First-principles data

Calculations on Ba3Sr2N2S2 [Cm, No. 8] with DFT-HSE06 yield a theoretical band gap of 1.45 eV.
With DFT-r2SCAN, we obtain for NaLaVO4 [P4/nmm, No. 129] (ε_[001] = -1.5%, uniaxial) (remark: not the ground state) a net magnetic moment of 0.14 μB/atom.
Calculations on Mg2Cd2HgS5 [Imm2, No. 44] with DFT-PBEsol yield a bulk modulus of 59 GPa.
With GW (G0W0@r2SCAN), we obtain for InHI [Immm] a theoretical band gap of 2.60 eV.